DFT results

Within PBE+rVV10L, Mn$_{2}$FeCo [P4/mmm] is found to have an energy of formation of 0.04 eV per atom.

2H-WSe2 [P63/mmc] (-3% biaxial strain in the (0001) plane) was studied in PBE+D3(BJ), where its lowest optical phonon at the zone centre (negative if imaginary) equals 28.19 cm⁻¹ and its mean electronic relative permittivity equals 13.25.

gold (uniaxial strain ∥ [001]: -1.6%) was studied in PET-OMat-S (machine-learned potential), where its energy relative to the unstrained cell equals -0.067 meV/atom and its uniaxial stress, positive in tension equals 0.052 GPa.

Within r2SCAN, HgZn$_{2}$S$_{3}$ [P3m1] (-1% biaxial strain parallel to (0001)) is found to have a lattice constant a of 3.869 Å, a lattice constant c of 19.72 Å, a density of 5.553 g/cm³, a mean distance to the nearest neighbour of 2.370 Å, a shortest distance from S to its first shell of neighbours of 2.313 Å and a longest distance from S to its first shell of neighbours of 2.528 Å.

VNbO$_{4}$ [Cmmm] (+1.5% biaxial strain parallel to (001)) was studied in PBEsol, where its density of states within about 0.2 eV of the Fermi level equals 0.525 states/eV per atom, its spin polarisation near the Fermi level equals 79.83 %, its largest spin moment on one atom equals 1.449 μB, its energy relative to the unstrained cell equals 5.218 meV/atom and its mean in-plane stress, positive in tension equals 5.530 GPa.

Within PBEsol, LuAgS$_{2}$ [I4$_{1}$/amd] (-1.6% biaxial strain parallel to (100)) is found to have a lattice constant c of 11.32 Å, a density of 7.304 g/cm³, a mean distance to the nearest neighbour of 2.611 Å, a shortest distance from Lu to its first shell of neighbours of 2.613 Å, a longest distance from Lu to its first shell of neighbours of 2.680 Å and a strain normal to the (100) plane of 1.064 %.

Within PET-OMat-S (machine-learned potential), ThLa [Pm-3m] is found to have a volume of 34.6 Å³ per atom.

Within PBE, an isolated sheet of MoSeTe (remark: doubtful) is found to have an ionization potential of 4.13 eV.

monoclinic gallium sesquioxide (-2% biaxial strain parallel to (100)) was studied in PBEsol, where its calculated smallest direct gap equals 2.303 eV. Experiment gives unstrained Ga2O3 (β, monoclinic, C2/m) a smallest direct gap of 4.76 eV.

WAl$_{4}$ [I4/m] (-1.2% biaxial strain parallel to (100)) was studied in SevenNet-0 (machine-learned potential), where its volume equals 15.1 Å³ per atom.

Within SevenNet-0 (machine-learned potential), CuGaSSe [I2$_{1}$2$_{1}$2$_{1}$] is found to have an energy of formation of -0.53 eV per atom.

Within PBE, yttrium oxyselenide [P-3m1] ([0001] axis strained by +2%, remaining dimensions unchanged) is found to have a static permittivity of 16.0.